When MgZn4Se5 (P3m1) is calculated with r2SCAN meta-GGA, the density is 4.82 g/cm³, the energy above competing phases is 14 meV/atom and the cohesive energy is 2.99 eV/atom. We ran a dielectric-dependent hybrid + SOC on the junction between SrTiO3 and KTaxNb1−xO3 (x = 0.75) on KTa0.75Nb0.25O3(001) and found that its hole barrier from the first layer into the second is 0.356 eV, its computed first layer's gap is 3.37 eV and its computed second layer's gap is 3.45 eV. We ran r2SCAN+rVV10 on LaCd(110) on Fe(110) and found that its work of separation is 2.99 J/m², its shortest distance across is 2.44 Å and its contact potential is -1.73 eV. When In(110) on Rb3AuO(110) is calculated with r2SCAN+rVV10 (remark: this method failed a lab check: work of separation), the work of separation is 0.750 J/m². When SrV2O6(001) deposited on cubic ZrO2(111), fit 2 is calculated with r2SCAN+rVV10 with HSE06 band edges, the valence offset (film less substrate) is -0.632 eV and the conduction offset (film less substrate) is -1.42 eV. We ran r2SCAN+rVV10 on I4/mcm Mo2B(101) on I4/mmm Bi2O2Te(112) and found that its shortest distance across is 1.93 Å and its interface dipole is -0.00168 eV. When Co2MnAl(100) on ZnTe(100) is calculated with r2SCAN+rVV10, the shortest distance across is 2.39 Å and the interface dipole is -1.37 eV. We ran r2SCAN+rVV10 with HSE06 band edges on 1T-TaS2/ML SnSe2 (remark: this method failed a lab check: a barrier's change between two contacts, against spectra) and found that its electron barrier is 0.289 eV and its hole barrier is 1.15 eV.